{"formula": "monoclinic ordered W0.2Mo0.8Se2", "sg": "Cm, No. 8", "case": "S incorporated on the Se sublattice (S(Se)) (site 2 of 10), 1 out of 20", "xc": "B3LYP", "calculated maximum bandgap in the neighbourhood of the Fermi energy [eV]": 1.854, "calculated electronic gap between occupied and empty levels [eV]": 1.854, "measured": "undoped W0.2Mo0.8Se2 (alloy, P63/mmc): smallest direct gap 1.55 eV (single crystal, 300 K, A exciton transition energy, exciton binding not added, piezoreflectance)"}
{"formula": "monoclinic WMo2Se6", "sg": "Cm, No. 8", "case": "atomically thin sheet, 1-layer", "xc": "HSE06@PBE", "IP [eV]": 5.36}